First-principles data

1. RuIr3O8 in Immm, neutral O vacancy (site 1 of 3), 24-atom cell, from the pure elements: r2SCAN meta-GGA formation energy E_f 3.79 eV
2. Pt₄Sn in C2/c, neutral Sn-site vacancy, Pt-rich limit, 30-atom supercell: DFT-LDA (remark: doubtful: it includes the strain energy of another functional's geometry) formation energy E_f 2.63 eV
3. Sb₃Se₄ in R3̄m, neutral Se-site vacancy (3-fold site), Se-rich limit, 49-atom supercell: HSE06+D3(BJ) (remark: doubtful: it includes the strain energy of another functional's geometry) formation energy E_f 1.22 eV
4. Ba₃Mn₂WO₉ in P3̄m1, neutral Li interstitial, 30-atom host supercell, chemical potentials taken from the elemental phases: r²SCAN+rVV10 (remark: doubtful: it includes the strain energy of another functional's geometry) formation energy E_f 0.37 eV